Simulation summary

When F₆NiPbPd in #4 (transition: Néel) is calculated with r2SCAN linear response, the paramagnetic Curie temperature θ_p from linear-response theory is -491 K, the spin-wave bandwidth (linear response) is 178 meV and the spin-wave speed c from linear-response exchange parameters is 52.5 km/s.
We ran r2SCAN linear response on CoPTa in #62 (transition: Curie) and found that its paramagnetic Curie temperature θ_p from linear-response theory is 414 K and its spin-wave bandwidth (linear response) is 491 meV.
When Ca2CrOsO6 in P21/c (transition: Curie) is calculated with r2SCAN linear response, the paramagnetic Curie temperature θ_p from linear-response theory is -582 K and the spin-wave bandwidth (linear response) is 116 meV.
When MnO in #205 (transition: Néel) is calculated with PBE+U linear response, the paramagnetic Curie temperature θ_p from linear-response theory is -1033 K, the spin-wave bandwidth (linear response) is 84 meV and the spin-wave speed c from linear-response exchange parameters is 23.8 km/s. As measured, MnO (fcc, Fm-3m) has a Curie-Weiss temperature of -610 K.
When CrFe₃O₆ in #5 (transition: Curie) is calculated with r2SCAN linear response, the paramagnetic Curie temperature θ_p from linear-response theory is -1207 K.
When CrO₆RuSr₂ in #36 (transition: Curie) is calculated with r2SCAN linear response, the paramagnetic Curie temperature θ_p from linear-response theory is -1065 K and the spin-wave bandwidth (linear response) is 233 meV.
When I₂Mn₂PtTe₃ in #164 (transition: Néel) is calculated with r2SCAN linear response, the paramagnetic Curie temperature θ_p from linear-response theory is -952 K.
When Fe₇Sn in #229 (transition: Curie) is calculated with PBE linear response, the paramagnetic Curie temperature θ_p from linear-response theory is 1630 K and the spin-wave bandwidth (linear response) is 774 meV.
We ran PBE linear response on CoRh₂Zn in #225 (transition: Curie) and found that its paramagnetic Curie temperature θ_p from linear-response theory is 979 K and its spin-wave bandwidth (linear response) is 167 meV.
When CoKO₂ in #122 (transition: Néel) is calculated with PBE+U linear response, the paramagnetic Curie temperature θ_p from linear-response theory is -1016 K, the spin-wave bandwidth (linear response) is 161 meV and the spin-wave speed c from linear-response exchange parameters is 48.1 km/s.
We ran PBE linear response on CrSbS3 in Pnma (transition: Curie) and found that its paramagnetic Curie temperature θ_p from linear-response theory is 172 K, its spin-wave bandwidth (linear response) is 52 meV and its spin-wave stiffness D from linear response is 35 meV Å².
When Cl₆CoCs₂V in #164 (transition: Néel) is calculated with PBE+U linear response, the paramagnetic Curie temperature θ_p from linear-response theory is -298 K, the spin-wave bandwidth (linear response) is 59 meV and the spin-wave speed c from linear-response exchange parameters is 25.9 km/s.